Calculated properties

Compound; Space group; Theory; Result
orthorhombic Hf2NiSi3; Fmmm, orthorhombic; r²SCAN; "Hf 5d PDOS at EF (states/eV/Hf atom) 0.31; Ni 3d PDOS at EF (states/eV/Ni atom) 0.16; Si 3p PDOS at EF (states/eV/Si atom) 0.054"
tetragonal AgSe3; I4/mmm, tetragonal; r²SCAN; "Ag 4d PDOS at EF (states/eV/Ag atom) 0.22; Se 4p PDOS at EF (states/eV/Se atom) 0.49"
RuPdPt6; P4/mmm; r²SCAN; "Ru 4d PDOS at EF (states/eV/Ru atom) 1.44; Pd 4d PDOS at EF (states/eV/Pd atom) 1.16; Pt 5d PDOS at EF (states/eV/Pt atom) 1.35"
tetragonal Sc2AuZn; P4/mmm, tetragonal; r²SCAN; "Sc 3d PDOS at EF (states/eV/Sc atom) 0.49; Au 5d PDOS at EF (states/eV/Au atom) 0.071; Zn 3d PDOS at EF (states/eV/Zn atom) 0.007"
Mg2Au2Bi; P4/mbm; r²SCAN; "Au 5d PDOS at EF (states/eV/Au atom) 0.046; Bi 6s PDOS at EF (states/eV/Bi atom) 0.033; Bi 6p PDOS at EF (states/eV/Bi atom) 0.48"
rhombohedral CaAu4Zn2Sn; R-3m, rhombohedral; r²SCAN; "Ca 3d PDOS at EF (states/eV/Ca atom) 0.43; Au 5d PDOS at EF (states/eV/Au atom) 0.076; Zn 3d PDOS at EF (states/eV/Zn atom) 0.009; Sn 5s PDOS at EF (states/eV/Sn atom) 0.075; Sn 5p PDOS at EF (states/eV/Sn atom) 0.90"
monoclinic Rh6PtZn; C2/m, monoclinic; r²SCAN; "Rh 4d PDOS at EF (states/eV/Rh atom) 1.18; Pt 5d PDOS at EF (states/eV/Pt atom) 1.24; Zn 3d PDOS at EF (states/eV/Zn atom) 0.027"
hexagonal Ta4InC3; P6_3/mmc, hexagonal; r²SCAN; "Ta 5d PDOS at EF (states/eV/Ta atom) 0.51; In 5s PDOS at EF (states/eV/In atom) 0.055; In 5p PDOS at EF (states/eV/In atom) 0.15; C 2p PDOS at EF (states/eV/C atom) 0.095"
HfZnAl; Imma; r²SCAN; "Hf 5d PDOS at EF (states/eV/Hf atom) 1.09; Zn 3d PDOS at EF (states/eV/Zn atom) 0.020; Al 3p PDOS at EF (states/eV/Al atom) 0.19"
MgRhIrGe; F-43m; r²SCAN; "Rh 4d PDOS at EF (states/eV/Rh atom) 0.64; Ir 5d PDOS at EF (states/eV/Ir atom) 0.46; Ge 4s PDOS at EF (states/eV/Ge atom) 0.051; Ge 4p PDOS at EF (states/eV/Ge atom) 0.20"
Cr6AlSn; R-3; r²SCAN; "Cr 3d PDOS at EF (states/eV/Cr atom) 0.45; Al 3p PDOS at EF (states/eV/Al atom) 0.38; Sn 5s PDOS at EF (states/eV/Sn atom) 0.055; Sn 5p PDOS at EF (states/eV/Sn atom) 0.42"
SrNiCuSi; P-6m2; r²SCAN; "Sr 4d PDOS at EF (states/eV/Sr atom) 0.37; Ni 3d PDOS at EF (states/eV/Ni atom) 0.58; Cu 3d PDOS at EF (states/eV/Cu atom) 0.11; Si 3p PDOS at EF (states/eV/Si atom) 0.48"
Pd3Au2Zn2; R-3m; r²SCAN; "Pd 4d PDOS at EF (states/eV/Pd atom) 0.20; Au 5d PDOS at EF (states/eV/Au atom) 0.087; Zn 3d PDOS at EF (states/eV/Zn atom) 0.007"
monoclinic La2RuCuZn; P2_1/m, monoclinic; r²SCAN; "La 5d PDOS at EF (states/eV/La atom) 0.82; La 4f PDOS at EF (states/eV/La atom) 0.078; Ru 4d PDOS at EF (states/eV/Ru atom) 0.46; Cu 3d PDOS at EF (states/eV/Cu atom) 0.11; Zn 3d PDOS at EF (states/eV/Zn atom) 0.008"
monoclinic Y4SiTeSe2; P2/m, monoclinic; r2SCAN+rVV10; "Y 4d PDOS at EF (states/eV/Y atom) 0.54; Si 3p PDOS at EF (states/eV/Si atom) 0.10; Te 5s PDOS at EF (states/eV/Te atom) 0.003; Te 5p PDOS at EF (states/eV/Te atom) 0.071; Se 4p PDOS at EF (states/eV/Se atom) 0.064"
tetragonal Y5Pd4Ga; P4/mmm, tetragonal; r²SCAN; "Y 4d PDOS at EF (states/eV/Y atom) 0.65; Pd 4d PDOS at EF (states/eV/Pd atom) 0.17; Ga 4s PDOS at EF (states/eV/Ga atom) 0.024; Ga 4p PDOS at EF (states/eV/Ga atom) 0.28"